GGA-PBEsol gives a (0001)-oriented surface of hexagonal TiZn₃ (P6₃/mmc) (film thickness 6.4 Å) a theoretical energy gap of 0.00 eV. DFT-LDA gives a (100)-oriented surface of orthorhombic SrPd₂Sb (Pnma) (film thickness 11.6 Å) a D(E) averaged from about 0.2 eV below to about 0.2 eV above EF of 0.576 states/eV per atom. HSE06 hybrid DFT gives a (010)-oriented surface of monoclinic Cs₂Cd₂OSe₂ (C2/m) (film thickness 10.8 Å) an EA of 2.41 eV. GGA-PBEsol gives the neutral Hᵢ defect in rhombohedral Ba₆Os₂N₆O (R3̄) (30-atom supercell) a largest atomic shift in the host crystal of 0.036 Å. r2SCAN meta-GGA predicts that monoclinic Sc₄SnSbTe₂ (P2/m) has an a of 7.214 Å, a cell length b of 4.161 Å, a c of 7.244 Å and a lattice angle β of the conventional cell of 109.3 degrees. HISS gives Zr2Co2Al (Immm) a theoretical energy gap of 0.00 eV. BEEF-vdW predicts that the In_Sn defect in triclinic La₈CuSn₂ (P1̄) (1 out of 6) has a D(E) averaged from about 0.4 eV below to about 0.4 eV above EF of 1.266 states/eV per atom. r2SCAN+rVV10 gives the Sb_Cr defect in α-Cr (1 out of 32) a substitution energy E_sub of 1.13 eV.